decomposition of CH3CH2I* into CH2CH2I* and H* over Ir(111) with MeCp preadsorbed at 1.9 × 10¹⁴ cm⁻², supercell area of 1.61 nm² by r2SCAN+rVV10//rev-vdW-DF2 (remark: the same calculation in rev-vdW-DF2 missed its lab check on clean surfaces' barriers; the clean surface's cell may differ in width; further bonds break past the saddle) → ΔΔE_TS (covered − clean, each vs. gas phase) 0.42 eV
reaction Ru(CH2CHCHCH2)(PhEt)* + O* → Ru(CH2CHCHCH)(PhEt)* + OH* on Ru(10-15) precovered with 5.9 O per nm², 1.69 nm² cell, PhEt: ethylbenzene by optB88-vdW//rev-vdW-DF2 (remark: the same calculation in rev-vdW-DF2 missed its lab check on clean surfaces' barriers; the layer rearranges into a higher form than its reference, and a lower one may exist; the search may have missed a lower arrangement of the layer; the clean surface's cell may differ in width) → ΔΔE_TS (covered − clean, each vs. gas phase) 1.25 eV
the reaction HCOOH* → COOH* + H* on Mo(110) precovered with 2.3 (EtCp) per nm², 1.75 nm² cell by RPBE//rev-vdW-DF2 (remark: the barrier may be far too high, as the path may not begin at the reactant's lowest pose; the clean surface's cell may differ in width) → ΔΔE_TS (covered − clean, each vs. gas phase) 0.64 eV
surface reaction HCOOH_ads → HCO_ads + OH_ads on Rh(111) with a F precoverage of 9.9 × 10¹⁴ atoms/cm², supercell area of 1.01 nm² by rev-vdW-DF2 (remark: this method missed its lab check on clean surfaces' barriers; the layer rearranges into a higher form than its reference, and a lower one may exist; the clean surface's value is doubtful) → ΔΔE_TS (covered − clean, each vs. gas phase) 0.75 eV